HSE06 ΔSCF on r2SCAN+rVV10 geometries run on α-cristobalite SiO2(101) with 2.4 OSiMe3 and 2.4 OH per nm², C atom (in a molecule with no bond to the surface; bonded to 2 C; one of 2 alike) of intact adsorbed 3-hexyne, coverage 0.61 per nm² (remark: not checked against measurements; one of several forms of this termination; at best metastable, as a reacted form is lower) finished: core-level C 1s binding-energy shift (relative to C bonded to 2 C in gaseous hexyne) = -0.37 eV
r2SCAN molecular dynamics run on monolayer of MoS2, one impact of a neutral 25 eV Xe atom, incident along the normal, aimed at a point 0.1 Å from the highest Mo atom, on a line that passes 1.77 Å from S at the top and 1.80 Å from S at the top, slab at 0 K, depths below the host's highest atom, negative above it (remark: one trajectory, not a mean) finished: kinetic energy (KE) of the bombarding particle after 1.3 fs = 25.03 eV, kinetic energy (KE) of the bombarding particle after 11.6 fs = 24.93 eV, kinetic energy (KE) of the bombarding particle after 22.4 fs = 24.08 eV, kinetic energy (KE) of the bombarding particle after 33.5 fs = 20.60 eV, kinetic energy (KE) of the bombarding particle after 46.4 fs = 12.15 eV, kinetic energy (KE) of the bombarding particle after 69.2 fs = 2.31 eV
DFT-HSE06 run on rhombohedral LaAlO3 (space group R-3c), Ar migration by the interstitial mechanism, path: the lowest for long-range travel, charge 0 (remark: rough, as the host's stress is far from linear; a rival form or path lies close; not checked against measurements) finished: activation volume for migration (positive when the barrier increases with pressure) = 3.6 Å³, strain derivative of the migration barrier for biaxial strain in the (001) plane (tensile positive) = -136 meV/%, min. dE_m/dε over orientations (uniaxial stress ∥ [100], tensile ε > 0) = -211 meV/%, largest (most positive) strain coefficient of the migration energy among orientations, under uniaxial tension along [100] = 124 meV/%
RPBE ΔSCF on r2SCAN+rVV10 geometries run on bare Rh(111), surface Rh atom (bonded to 9 Rh, and to W of the adsorbate; level with the adsorbate-free surface's top heavy atom) beside intact adsorbed WOCl4, coverage 1.01 per nm² (remark: its lab check passed, but had no case like this; partly dissociated, with a bond stretched by over 18%; at best metastable, as a reacted form is lower) finished: Rh 3d5/2 core-level binding energy relative to EF (calibrated against one experimental peak) = 307.10 eV, Rh 3d5/2 binding energy shift relative to the substrate peak = -0.12 eV
r2SCAN+rVV10 run on shorted BaTiO₃-based FeCAP (P4mm phase, (001) orientation) with Pt(001) electrodes, 17-cation-plane film, TiO₂-ended, fcc Pt epitaxially strained to the film, abrupt interfaces, one polar domain, outermost cation layer at the top interface 100 % Sn, positive bound charge at the top interface, planes numbered from the negatively charged bottom interface (remark: not checked against measurements) finished: mean Bader charge per cation in cation plane 7 = 2.28 e, mean Bader charge per cation in cation plane 8 = 1.57 e, mean Bader charge per cation in cation plane 9 = 2.28 e, mean Bader charge per cation in cation plane 10 = 1.57 e, mean Bader charge per cation in cation plane 11 = 2.28 e, mean Bader charge per cation in cation plane 12 = 1.57 e
DD-PBE0 on HSE06 geometries run on 4H-silicon carbide, Si-site Be paired with Si-site Mg, 4H polytype, charge 0, spin 1, on the hexagonal site of Si and the hexagonal site of Si, about C1 symmetry, nucleus: Si with 4 C at 1.84 to 1.90 Å, 1.87 Å from the atom with the most spin (remark: may be spin-contaminated; the isotropic part lacks core polarization) finished: ²⁹Si isotropic hyperfine coupling constant = 14.1 MHz, ²⁹Si anisotropic hyperfine parameter b (with A∥ = a + 2b) = -1.35 MHz
DFT-PBEsol run on wurtzite AlN co-doped with Ca (16.7% of cation sites) and Si (16.7% of cation sites), (0001) thin film, -3% epitaxial strain, one Al₃₂Ca₈Si₈N₄₈ SQS supercell, lowest unconstrained path found for ferroelectric switching of 48 f.u. (remark: not checked against measurements) finished: polarisation switching barrier = 68.0 meV per formula unit
ωB97X-D3(BJ) run on transition state of the gas-phase protolysis V(N(CH3)2)4 + CH3OH → V(N(CH3)2)3(CH3O) + HN(CH3)2, on the doublet potential energy surface finished: forming H–N bond length = 1.37 Å, Mayer bond order between the bond-forming H and N atoms = 0.30
r2SCAN+rVV10 on rescaled PBEsol geometries run on Pt (space group Fm-3m), open step along [11-2] on the (111) surface, unreconstructed, one layer high (remark: not checked against measurements; run without spin, though a magnetic state lies lower; fitted to a few narrow terraces) finished: A in the step energy per length β(w) = β0 + A/w² (w = terrace width) = 1660 meV Å
DFT-HSE06 run on monoclinic hafnia, O-site C paired with Hf-site La, charge +2, spin 1/2, on the O site with 3 Hf at a mean 2.08 Å, about C1 symmetry, nucleus: O with 3 Hf at 2.05 to 2.21 Å and 1 La at 2.44 Å, 2.94 Å from the atom with the most spin finished: integrated p spin density inside the atomic PAW sphere = 0.014 electrons
RPBE run on O diffusion along the coincidence interface of Ru(0001) with Ta-terminated WC-type TaN(0001), coincidence-site match of 16:13 surface cells, θ = 13.9°, TaN strain 2.2%, 2.2% (remark: the same calculation in r2SCAN missed its lab check; an idealized interface) finished: relative energy of substitutional O, referenced to the most stable O state there = 1.64 eV, energy of the O interstitial relative to the lowest-energy O configuration there = 0.00 eV
HSE06 ΔSCF on r2SCAN geometries run on monoclinic zirconium dioxide (space group No. 14), Zr-site Ge paired with Zr-site Ta, charge -1, atom: Ta with 7 O at 1.96 to 2.27 Å, part of the defect (remark: such values missed their lab check, which had only other elements; the frozen core may make Ta's shifts 10 to 20% too large) finished: Ta 4f XPS chemical shift vs. Ta on the Zr site (q = +1) = -0.74 eV